crystal; symmetry; functional; result
TaFeGa; Imma, orthorhombic; r²SCAN; g(E_F) 0.44 per eV per atom
RbPuSnTe3; P2_1/m, monoclinic; r²SCAN+rVV10; "first-neighbor distance r(Sn–Te) 2.84 angstrom; first-neighbor distance r(Pu–Te) 3.12 angstrom; first-neighbor distance r(Rb–Te) 3.62 angstrom"